Calculated properties

low-density amorphous structure of InGaZnO4 at 5.53 grams per cubic centimetre, O atom (of a hydroxyl; neighbours Ga at 1.95 Å (which has 4 O), Zn at 2.07 Å (5 O), Zn at 2.36 Å (5 O); H at 0.968 Å; 0.97 Å from the defect) at interstitial H (charge +1; as a hydroxyl; nearest metals Ga at 2.3 Å, Zn at 2.6 Å, Zn at 2.9 Å, Zn at 3.6 Å and Zn at 3.6 Å)
functional: r²SCAN with a full core hole
remark: such values missed their lab check; a learned potential made the glass; includes a lasting rearrangement of the glass
O K-edge absorption onset shift relative to the same atom without the defect: 1.53 eV
O K-edge NEXAFS centroid shift referenced to the same atom without the defect: 0.55 eV